Simulation summary

Cl4 F2 K2 U1 in P-1 / r²SCAN+U / other spins edge below the valence band top 1.58 eV / other spins edge above the conduction band bottom 0.65 eV
Cu1 Li1 O2 Pu2 Se2 in P-4m2 / r2SCAN / other spins edge below the valence band top 1.01 eV / other spins edge above the conduction band bottom 1.09 eV
Cr1 Li1 O14 P4 V1 in P1 / r²SCAN+U / other spins edge below the valence band top 0.87 eV / other spins edge above the conduction band bottom 0.87 eV
Cr1 O12 Ti6 in P-1 / r²SCAN+U / other spins edge below the valence band top 2.83 eV / other spins edge above the conduction band bottom 0.23 eV
Cs3 F7 Mn1 in P4/mbm / r²SCAN+U / other spins edge below the valence band top 0.00 eV / other spins edge above the conduction band bottom 0.63 eV
Cl8 Co2 Rb1 Rh1 in R-3 / r²SCAN+U+rVV10 / other spins edge below the valence band top 0.00 eV / other spins edge above the conduction band bottom 0.12 eV
NaGd(SO4)2·H2O in P3221 / r2SCAN / other spins edge below the valence band top 0.02 eV / other spins edge above the conduction band bottom 1.90 eV
Cl18 H1 Li6 Zr6 in P1 / r2SCAN / other spins edge below the valence band top 0.05 eV / other spins edge above the conduction band bottom 0.62 eV
O24 P6 Sb2 Ti1 V3 in P1 / r²SCAN+U / other spins edge below the valence band top 2.58 eV / other spins edge above the conduction band bottom 0.87 eV
Eu1 I2 in Pnma / r²SCAN+rVV10 / other spins edge below the valence band top 2.44 eV / other spins edge above the conduction band bottom 0.50 eV
Fe2OsBr8 in C2/m / r²SCAN+U+rVV10 / other spins edge below the valence band top 0.36 eV / other spins edge above the conduction band bottom 1.48 eV
C22H19CuN3O5S in P1 / r²SCAN+rVV10 / other spins edge below the valence band top 0.15 eV / other spins edge above the conduction band bottom 0.31 eV
Ca2 Cr1 F6 in P42/mnm / r²SCAN+U / other spins edge below the valence band top 5.00 eV / other spins edge above the conduction band bottom 0.78 eV
Cs2 K1 O14 Si4 U2 in P2/m / r²SCAN+U / other spins edge below the valence band top 1.09 eV / other spins edge above the conduction band bottom 0.19 eV
Th4UO10 in R-3m / r²SCAN+U / other spins edge below the valence band top 2.25 eV / other spins edge above the conduction band bottom 0.81 eV
Ce1 S6 Sb3 in P21/m / r²SCAN+rVV10 / other spins edge below the valence band top 1.03 eV / other spins edge above the conduction band bottom 0.01 eV
Eu1 Li1 O12 P4 in C2/c / r2SCAN / other spins edge below the valence band top 0.25 eV / other spins edge above the conduction band bottom 3.77 eV
Ce1 Rh1 Te1 in F-43m / r2SCAN / other spins edge below the valence band top 0.57 eV / other spins edge above the conduction band bottom 0.01 eV
Cs1 Fe1 O4 in Pnma / r²SCAN+U / other spins edge below the valence band top 0.72 eV / other spins edge above the conduction band bottom 0.75 eV
Ag1 Ca2 Cs3 F9 in C2/m / r2SCAN / other spins edge below the valence band top 0.37 eV / other spins edge above the conduction band bottom 4.77 eV
Br4 I2 Rb2 U1 in C2/m / r²SCAN+U / other spins edge below the valence band top 0.55 eV / other spins edge above the conduction band bottom 1.06 eV
Ac3 K4 Np1 Te8 in R-3m / r²SCAN+rVV10 / other spins edge below the valence band top 0.62 eV / other spins edge above the conduction band bottom 0.14 eV
Am1 H1 O5 S1 in P21/c / r2SCAN / other spins edge below the valence band top 1.78 eV / other spins edge above the conduction band bottom 2.55 eV
Tl3La2CeS6 in C2/m / r²SCAN+rVV10 / other spins edge below the valence band top 1.05 eV / other spins edge above the conduction band bottom 0.26 eV